Computed values

amorphous In-Ga-Zn-O (In:Ga:Zn = 2:1:2), O atom (neighbours Zn at 1.95 Å (which has 4 O), Ga at 2.07 Å (5 O), In at 2.21 Å (6 O), In at 2.29 Å (6 O); 3.53 Å from the defect) at an O vacancy holding one H (charge +1; as H on metal; the missing O was bonded to 2 Ga and 1 Zn; nearest metals Ga at 1.7 Å, Zn at 2.1 Å, Ga at 2.8 Å, Zn at 2.9 Å and In at 3.4 Å); r2SCAN ΔSCF (remark: not checked against measurements; a learned potential made the glass; includes a lasting rearrangement of the glass; without the cell's charged background, about 0.2 eV higher per unit of positive charge); core-electron binding energy shift ΔCEBE of O 1s from the O mean in the defect-free film 0.13 eV
Zr diffusion along the (10-12)[1-210] symmetric tilt grain boundary in hcp Ru; RPBE (remark: the same calculation in r2SCAN missed its lab check); Q ∥ [1-210] (incl. any defect formation) 3.42 eV; Q ∥ [10-1-1] (incl. any defect formation) 4.30 eV; activation energy in the easiest direction minus the bulk value -1.01 eV; activation energy of the triple product sδD_gb minus that of bulk diffusion (easiest direction) -1.95 eV
monoclinic indium gallium zinc oxide (InGaZnO4) (No. 10), pair made of Zn on the Ga site and a vacant Ga site, ordered cation arrangement, net magnetization 4 μB (q = +2), 3 μB (q = +1); HSE (remark: the same atoms are lower as another defect; such values missed their lab check); effective mode energy in charge state +2, one-dimensional +2/+1 configuration coordinate 24 meV; energy released on relaxing charge state +1 from the equilibrium geometry of charge state +2 to its own 0.86 eV; dimensionless Huang–Rhys coupling constant S for the defect relaxing in charge state +1 from its charge +2 geometry 24; effective mode energy in charge state +1, one-dimensional +2/+1 configuration coordinate 29 meV; PL FWHM (0 K, electron capture, initial charge +2) 0.42 eV
CHC(CF3)O_ads on rhodium (100); r2SCAN+rVV10//rev-vdW-DF2 (remark: the same calculation in rev-vdW-DF2 missed its lab check); reaction energy of formation from gaseous CH4, H2O, HF and H2 4.31 eV
gaseous As(OH)(OiPr)2⁻, doublet, in loosely held pieces, anion of: hydroxydiisopropoxyarsine; ωB97X-D3(BJ); energy of zero-point vibrations 5.724 eV
pristine TiO2-terminated (001) facet of SrTiO3 in its tetragonal phase, etch step CHF3(g) → CHF2 (on 1 O and 1 Ti) + F (on 1 Ti) (CHF3 breaking its C-F bond), 1.21 nm^2 surface supercell; RPBE//r2SCAN+rVV10 (remark: not checked against measurements); pre-reaction adsorption energy, negative for a bound state 0.10 eV; reaction energy ΔEr from the isolated reactants to the product -1.41 eV
Si(100)-(2×1):Cl with Cl–Si–Si–Cl dimers, C atom (in C4H11O3P; bonded to 2 H, C and P) of reacted BuPO3H2 (bonded to the surface, from which Cl came loose), adsorbate coverage of 0.42 per nm²; r2SCAN ΔSCF on r2SCAN+rVV10 geometries (remark: not checked against measurements; other products may be lower); core-level C 1s binding-energy shift (relative to C bonded to 2 H, C and P in gaseous BuPO3H2) 0.28 eV; initial-state part of the C 1s shift (relative to C bonded to 2 H, C and P in gaseous BuPO3H2) 1.49 eV; final-state (screening) part of the C 1s shift (relative to C bonded to 2 H, C and P in gaseous BuPO3H2) -1.21 eV
lithium and titanium co-doped GaN, rocksalt phase, at 12.5% and 25% of the cation sites, respectively, relaxed lattice parameters and positions (zero stress), one Ga30Ti12Li6N48 SQS, no configurational averaging; r2SCAN+rVV10; average QTAIM atomic charge of Ga 1.74 e; average QTAIM atomic charge of Li 0.89 e; average QTAIM atomic charge of Ti 2.09 e; average QTAIM atomic charge of N -1.72 e
hydroxylated β-Ga2O3(010) surface with 5.8 terminal and 5.8 bridging OH groups per nm², C atom (in C5H7O2; bonded to H and 2 C) of reacted acetylacetone (enol) (split into C5H7O2 (on Ga) and H (on O)), adsorbate coverage of 0.73 per nm²; r2SCAN ΔSCF on r2SCAN+rVV10 geometries (remark: not checked against measurements; other products may be lower); BE(C 1s) − BE(C 1s of C bonded to H and 2 C in Hacac gas) -0.70 eV; initial-state part of the C 1s shift (relative to C bonded to H and 2 C in gaseous Hacac) 0.44 eV; final-state (screening) part of the C 1s shift (relative to C bonded to H and 2 C in gaseous Hacac) -1.14 eV
initially bare monoclinic HfO2(-111), then modified (added HF: 3.1 per nm²), recoil ejection of HfF from the surface, kick along the outward normal to the group HfF as a whole, which has 5 Hf-O bonds to the surface and whose Hf lies 2.23 Å below the highest atom, 1.31 nm² cell at 0 K, one trajectory after a recoil of 25.49 eV, the departing fragment being the kicked atoms with any ligands that hung on them, less any that have broken away; r2SCAN molecular dynamics; decelerating force on the departing fragment at 97.3 fs 2.58 eV/Å; decelerating force on the departing fragment at 119.8 fs 2.06 eV/Å; decelerating force on the departing fragment at 143.8 fs 1.45 eV/Å; decelerating force on the departing fragment at 172.3 fs 2.50 eV/Å; decelerating force on the departing fragment at 202.3 fs 1.87 eV/Å; decelerating force on the departing fragment at 239.8 fs 0.83 eV/Å
binding of the H3SiO4⁻ anion to [La(H3SiO4)(H2O)7]²⁺ yielding [La(H3SiO4)2(H2O)6]⁺ + H2O in water, ligand, in any protonation state: silicate; r2SCAN-D4/SMD//B3LYP-D4 with no outer waters (remark: the same calculation in ωB97M-V/SMD missed its lab check; the method's mean absolute error on like measurements is 10.1 log units); log10 of the complex formation constant at 25 °C 9.0
hafnium zirconate (HfZrO4) (No. 7), Ag substitutional on Hf, total magnetic moment 0 μB for q = -1 and 1 μB for q = -2; HSE (remark: the host also self-traps holes; such barriers missed their lab check, and real ones can be far lower); classical h⁺ capture barrier (CCD curve crossing, q_initial = -2) 0.20 eV; ΔEb for h⁺ capture (Marcus), initial charge state -2 0.11 eV
solution-phase reaction Br2 + Cd(OH)(SeH)(H2O)2 → CdBr(OH)(H2O)2 + SeHBr (solvent: water), 1 M undissociated species in pure water, implicit solvent only; PBE0-D3(BJ)/SMD//B3LYP-D4 (remark: checked against only a few measurements); reaction free energy at 25 °C -109.7 kJ/mol
Ag(111) (clean surface), ordered monolayer of the amine C4H11N (R-NH2 → RNH2*, R = butyl), 5.56 molecules/nm², 2 per cell; BEEF-vdW on rev-vdW-DF2 geometries (remark: this kind of calculation missed its lab check; such changes were mostly too negative; not every molecule is bonded to the surface); change in work function after coating (Δφ) -1.73 eV
Ge at the coincidence interface of Rh(111) with Ti-terminated TiN(111), one solute atom per 1.00 nm², matched at 16:13 surface cells, rotated by 13.9°, TiN strained by -0.4% and -0.4%; r²SCAN (remark: this method missed its lab check; an idealized interface, with no sites tried inside the TiN; the conductor would break within itself first); Rice-Wang strengthening energy per solute atom (positive = strengthening, negative = embrittling), solute remaining on the Rh surface -0.90 eV; change in work of separation per unit area (solute on the Rh fracture surface) -0.14 J m-2
N dangling bond (backed by two Al and one Ga) near the interface of SiO2 on the polar faces of Al0.25Ga0.75N, 0.8 Å into the Al0.25Ga0.75N from interface 2, the N face, (000-1), of Al0.25Ga0.75N against SiO2, total charge 0, reaction: N-H + H′2 → N-H′ + HH′; HSE (remark: one path at one site in one model; not checked against measurements); reactant-state energy measured from the neutral passivated site and a gas-phase H2 molecule at infinite separation 0.67 eV; relative energy of the transition structure (zero: neutral passivated defect alone + gaseous H2) 2.22 eV; product-state energy referenced to the isolated neutral passivated defect and gaseous H2 0.67 eV